Computed values

Formula, Space group, System, Method, Remark, Result, lab value
Ag9Ga2Sn, P4/mmm, "Cd substituting for Ag (site 2 of 4), 1 in 18", TM, doubtful: the cell isn't fully relaxed, substitution energy 0.1 eV, -
tetragonal Al2 Mo1 O6, "P4_2/mnm, #136", "(0 0 1) facet, 4.3 Å film", WC, -, electron affinity 4.0 eV, -
tetragonal Co1 Hf1 Si2 Zr1, "I-4m2, #119", -, PBEsol+DMFT, -, largest lasting moment of a d shell in the paramagnet 0.515 μB; largest instantaneous moment of a d shell 1.505 μB; mass enhancement of the quasiparticles 1.382, -
monoclinic Al2 In5 Sb7, "Cm, #8", "Ga-on-Al substitution (site 1 of 2), 1 in 6", r²SCAN, -, lattice constant a 7.891 Å; lattice constant b 4.554 Å; lattice constant c 26.19 Å; mean distance from the doped site to its 4 nearest neighbours 2.721 Å; change in volume per atom -0.042 %, -
trigonal In4 N3 P1, "P3m1, #156", -, r²SCAN, -, density of states within about 0.4 eV of the Fermi level 0.072 states/eV per atom, -
rhombohedral La2 Mg1 O6 Si1, "R-3, #148", "Ga-on-Si substitution, 1 in 4", GGA-PBEsol, -, net spin moment of the cell 0.913 μB; largest spin moment on one atom 0.042 μB, -
KHS, Cmcm, "P substituting for S, 1 in 8", SCAN, doubtful: it includes the strain energy of another functional's geometry, substitution energy 2.7 eV, -
orthorhombic Al1 Co6 Fe5, "Immm, #71", -, HSEsol, -, net moment 2.1 μB/atom, -
tetragonal Ag1 Al3 Ni2, "P4/mmm, #123", "neutral N at an interstitial site, 24-atom cell", r²SCAN, -, density of states within about 0.4 eV of the Fermi level 0.357 states/eV per atom, -
WRu2Pt, P4/mmm, "neutral Ru-on-Pt antisite, 32-atom cell, from the pure elements", GGA-PBEsol, -, defect formation energy 0.5 eV, -
Y2Cu3GaGe4, C222, "Ag substituting for Cu (4-fold site), 1 in 9", r²SCAN, -, lattice constant a 5.811 Å; lattice constant b 5.827 Å; lattice constant c 10.37 Å; mean distance from the doped site to its 4 nearest neighbours 2.644 Å; change in volume per atom 1.485 %, -
rutile NiF2, -, "Sb-on-Ni substitution, 1 in 8", N12, "doubtful: the moment doesn't fit the electron count, so bands are partly filled on this k-mesh", calculated widest gap near the Fermi level 1.226 eV; calculated gap between filled and empty levels 0.000 eV, undoped NiF2 (P42/mnm): band gap = 9.0 eV
monoclinic Pb4 S3 Se2 Sn1, "Cm, #8", "P-on-Se substitution (next to 6 Pb), 1 in 6", DFT-LDA, -, substitution energy 1.4 eV, -
tetragonal Ga4 Sc1 Ti2, "I4/mmm, #139", "(1 0 1) facet, 8.3 Å film", HSE, -, work function 4.5 eV, -
hexagonal Be2 Ru1, "P6_3/mmc, #194", "(10-10) facet, 11.2 Å film", r2SCAN+SOC, -, work function 4.6 eV, -
CrAl4, I4/m, -, GGA-PBEsol, -, elastic constant C13 101.9 GPa; elastic constant C33 143.8 GPa; elastic constant C44 65.98 GPa; largest spin moment on one atom 0.462 μB; Poisson's ratio (Hill average) 0.388; longitudinal speed of sound in a polycrystal 6.501 km/s, -
hexagonal N4 Nb1 Ta2 Zr1, "P-6m2, #187", "(11-20) facet, 4.5 Å film", r²SCAN, -, density of states within about 0.2 eV of the Fermi level 0.650 states/eV per atom, -
VMo4Si3, I4/mcm, "(101) surface, 6.4 Å film", GGA-PBEsol, -, work function 4.4 eV, -
tetragonal Cd2 Hg2 Mg1 Se5, "I-4m2, #119", "(1 0 0) facet, 4.3 Å film", HSE, -, ionization energy 6.0 eV, -
monoclinic Co2 O7 P2, "P2_1/c, #14", -, GGA-PBEsol, not the ground state, net moment 0.5 μB/atom, -
Rb2TaF2Br4, C2/m, "(110) surface, 17.8 Å film", r²SCAN, -, mean distance to the nearest neighbour 2.477 Å; distance between the film's outermost nuclei 15.61 Å; shortest distance between two atoms 1.912 Å, -
orthorhombic Ca2 Sr1 Te3, "Immm, #71", "(0 1 0) facet, 16.1 Å film", DFT-LDA, doubtful: it includes the strain energy of another functional's geometry, surface energy 0.4 J/m2, -
rhombohedral Al1 Pd1 Sr2, "R3m, #160", "(11-20) facet, 8.7 Å film", SG4, -, calculated band gap 0.0 eV, -
orthorhombic Al7 As1 P6, "Imm2, #44", "Sn-on-Al substitution (site 1 of 4), 1 in 14", r²SCAN, -, substitution energy 2.3 eV, -
cubic Ba6 S8 Zr1, "Fm-3m, #225", "As-on-S substitution (5-fold site), 1 in 16", r²SCAN, -, net spin moment of the cell 1 μB; largest spin moment on one atom 0.503 μB, -
orthorhombic Ag7 Cu3, "Amm2, #38", -, EAM (force field), without LO-TO splitting, top optical phonon 209 cm-1, -
tetragonal Re1 S1 Te1, "I-4m2, #119", "Ce-on-Re substitution, 1 in 8", r²SCAN, -, substitution energy -1.7 eV, -
orthorhombic Ba3 Ga2 Ge2, "Immm, #71", "(0 1 0) facet, 10.0 Å film", PET-OMat-S (machine-learned potential), -, surface energy 0.5 J/m2, -
hexagonal C1 N2 Zr3, "P-6m2, #187", "neutral C interstitial, 36-atom cell, from the pure elements", HSE, doubtful: it includes the strain energy of another functional's geometry, defect formation energy 3.5 eV, -
Mo4 S5 Se2 Te1, -, 2D form, GW (G0W0 from PBE), -, calculated band gap 2.4 eV, -
trigonal Au1 Co1 Cu4 Sn6, "P-3m1, #164", "(10-10) facet, 7.1 Å film", r²SCAN, -, work function 4.3 eV, -
MgZrTiO5, Cm, -, r²SCAN, -, lattice constant a 10.09 Å; lattice constant b 3.836 Å; lattice constant c 10.26 Å, -